{"formula": "monoclinic HfO2", "sg": "P2_1/c", "case": "Ru-for-Hf substitution, charge +1, spin 3/2, about C1 symmetry, nucleus: Ru with 6 O at 1.87 to 2.06 Å, part of the defect and with the most spin", "xc": "r2SCAN on HSE06 geometries", "net spin within the atom's Voronoi cell [electrons]": 2.068}
{"formula": "diamond cubic Si", "case": "H–Zn complex (H_i–Zn_Si), charge 0, spin 1/2, about C1 symmetry, nucleus: Si with 4 Si at 2.35 to 2.36 Å, 3.76 Å from the atom with the most spin", "xc": "PBEsol on HSE06 geometries", "remark": "probably depends on the cell's size", "net spin within the atom's Voronoi cell [electrons]": 0.020}
{"formula": "4H-SiC", "sg": "P63mc", "case": "Cr on Si's site, 4H polytype, charge -1, spin 3/2, on the quasi-cubic site of Si, about Cs symmetry, nucleus: Si with 4 C at 1.86 to 1.90 Å, 3.05 Å from the atom with the most spin, mean of 2 alike", "xc": "PBEsol on HSE06 geometries", "net spin within the atom's Voronoi cell [electrons]": 0.009}
{"formula": "beta-Si3N4", "sg": "P63/m", "case": "Ge on N's site, charge 0, spin 1/2, on the N site with 3 Si at a mean 1.73 Å, about C3h symmetry, nucleus: Si with 4 N at 1.71 to 1.74 Å, 3.98 Å from the atom with the most spin, mean of 6 alike", "xc": "PBEsol on HSE06 geometries", "remark": "this charge is never the stable one", "net spin within the atom's Voronoi cell [electrons]": 0.001}